Computed values

r2SCAN+SOC gives a neutral C vacancy in Ta2RhC in R-3m (28-atom cell, from the pure elements) (remark: doubtful: it includes the strain energy of another functional's geometry) a defect formation energy of 2.6 eV.

PBEsol predicts that a (010)-oriented surface of iron(II) tantalate in C2/m, #12 (7.5 Å thick) has an E_vac − E_CBM of 3.6 eV.